{"compound": "Y₂ScSi₂", "space_group": "Pnma, orthorhombic", "system": "point defect Nᵢ", "method": "DFT (r2SCAN)", "N–host binding energy for a single guest atom [eV]": 2.19, "change in cell volume induced by one extra nitrogen atom [Å3]": 0.2, "change in the cell's net magnetic moment due to a single nitrogen interstitial [Bohr magnetons]": -1.07}
{"compound": "Ti₃Mn₂Si₃", "space_group": "P6₃/mcm, hexagonal", "system": "point defect Nᵢ", "method": "DFT (r2SCAN)", "N–host binding energy for a single guest atom [eV]": 4.37, "change in cell volume induced by one extra nitrogen atom [Å3]": 0.9, "change in the cell's net magnetic moment due to a single nitrogen interstitial [Bohr magnetons]": 1.16}
{"compound": "SrLa₃Al₈", "space_group": "R3m, rhombohedral", "system": "point defect Nᵢ", "method": "DFT (r2SCAN)", "N–host binding energy for a single guest atom [eV]": 1.02, "change in cell volume induced by one extra nitrogen atom [Å3]": 11.8, "change in the cell's net magnetic moment due to a single nitrogen interstitial [Bohr magnetons]": 0.00}
{"compound": "Sr3LaAl8", "space_group": "Cmcm", "system": "interstitial N", "method": "DFT (r2SCAN)", "N–host binding energy for a single guest atom [eV]": 1.85, "change in cell volume induced by one extra nitrogen atom [Å3]": 8.1, "change in the cell's net magnetic moment due to a single nitrogen interstitial [Bohr magnetons]": -1.49}
{"compound": "Y₂ScTiGe₂", "space_group": "Pccm, orthorhombic", "system": "point defect Nᵢ", "method": "DFT (r2SCAN)", "N–host binding energy for a single guest atom [eV]": 2.71, "change in cell volume induced by one extra nitrogen atom [Å3]": 5.3, "change in the cell's net magnetic moment due to a single nitrogen interstitial [Bohr magnetons]": 1.23}
{"compound": "Y₃Sc₂Ge₃", "space_group": "P6₃/mcm, hexagonal", "system": "point defect Nᵢ", "method": "DFT (r2SCAN)", "N–host binding energy for a single guest atom [eV]": 3.60, "change in cell volume induced by one extra nitrogen atom [Å3]": -4.9, "change in the cell's net magnetic moment due to a single nitrogen interstitial [Bohr magnetons]": -4.55}